Within r2SCAN on r2SCAN+rVV10 geometries, a surface Ru atom (bonded to H and 9 Ru, and to Si of the adsorbate; 1.1 Å below the adsorbate-free surface's top heavy atom) beside reacted SiHCl3 (split into Cl2Si (on O and Ru), H (on Ru) and Cl (on Ru)) on Ru(0001), with a quarter layer of O in hcp hollows (2×2) (coverage 0.99 per nm²) (remark: other products may be lower) is found to have a Bader charge on Ru in the ground state of -0.22 e and a final-state Bader charge of Ru, including the core-hole charge of -0.51 e.